At the MACE-MPA-0 (machine-learned potential) level, Y_Co^{×} in YTaCo4B4 [#123] (supercell size: 40 atoms, reference: pure elements) shows a ΔEf of 4.9 eV.